DFT results

At the DFT (LDA) level, a single layer of In2S3 adopting an α-In2Se3-type lattice (in a form with sixfold metals and the middle anion moved along a lattice vector, on the polar form's lattice) (remark: not checked against measurements) shows a ΔE_tot w.r.t. the polar polymorph of -49.12 meV per 5-atom cell.
At the DFT-PBEsol level, an α-In2Se3-type monolayer of Ga2S3 (at +1% biaxial strain, in a form with sixfold metals and the middle anion centred (AbCaB), on the polar form's lattice) (remark: not checked against measurements) shows a ΔE_tot w.r.t. the polar polymorph of 384.52 meV per 5-atom cell.
According to r2SCAN+rVV10, an α-phase In2Se3 monolayer (at +4% biaxial strain, in a form with sixfold metals and the middle anion moved along a lattice vector, on the polar form's lattice) (remark: not checked against measurements) has a ΔE_tot w.r.t. the polar polymorph of 102.82 meV per 5-atom cell.
At the DFT-PBEsol level, a single layer of Ga2Se3 adopting an α-In2Se3-type lattice (at +2% biaxial strain, in a form with sixfold metals and the middle anion moved along a lattice vector, on the polar form's lattice) (remark: not checked against measurements) shows a ΔE_tot w.r.t. the polar polymorph of 52.40 meV per 5-atom cell.